First-principles data

Task: estimate the RPBE ΔSCF on r2SCAN+rVV10 geometries result for a surface Ir atom (bonded to 9 Ir, and to Cl of the adsorbate; 1.2 Å below the adsorbate-free surface's top heavy atom; one of 3 alike) beside reacted WOCl4 (split into Cl3OW (on Ir and O) and Cl (on Ir)) on Ir(111)-(2×2)-O (θ = 1/4, fcc sites) (θ = 0.98 nm⁻²) (remark: its lab check passed, but had no case like this; other products may be lower).
Answer: Ir 4f7/2 core-level binding energy (CLBE, Fermi-level reference, aligned to one measured peak) 60.57 eV and Ir 4f7/2 CLS relative to the substrate component -0.24 eV